| compound | symmetry | method | formation energy [eV/atom] |
|---|---|---|---|
| tetragonal K₂PuTa₂O₇ | I4/mmm, no. 139 | r2SCAN meta-GGA | -2.92 |
| K2Pt(CN)4 | Pccn | r2SCAN meta-GGA | -0.27 |
| monoclinic Ba₅GeO₄Br₆ | C2/c, no. 15 | r2SCAN+rVV10 | -2.67 |
| rhombohedral ordered Rh₂As₀.₅P₀.₅ | R3̄m, no. 166 | r2SCAN meta-GGA | -0.68 |
| monoclinic C₁₅H₁₀O₃ | Cc, no. 9 | r2SCAN+rVV10 | -0.17 |
| K2MgH2F2 | I4/mmm | r2SCAN meta-GGA | -1.85 |
| rhombohedral PdPt₂Cu₆ | R3̄m, no. 166 | r2SCAN meta-GGA | -0.08 |
| tetragonal LaAu₂ZnSi | I4̄m2, no. 119 | r2SCAN meta-GGA | -0.64 |
| HfGe | Fm-3m | r2SCAN meta-GGA | -0.69 |
| trigonal ScZnAlGe₂ | P3m1, no. 156 | r2SCAN meta-GGA | -0.41 |
| orthorhombic AuIn₄S₃ | Pmmn, no. 59 | r2SCAN+rVV10 | -0.47 |
| orthorhombic BaFe₂Nb₂O₉ | Fmm2, no. 42 | r2SCAN+U | -2.57 |